Computed values

Q: What does hybrid DFT (HSE06) give for Cr₂Se₂ClI (Pmm2, no. 25) (under biaxial strain of +1% in the (001) plane)?
A: The largest atomic spin magnetic moment is 3.150 Bohr magnetons.

Task: estimate the mTASK result for CrTaF6 (P4/mmm) (P4/mmm order with 33% unlike pairs).
Answer: largest atomic spin magnetic moment 3.570 Bohr magnetons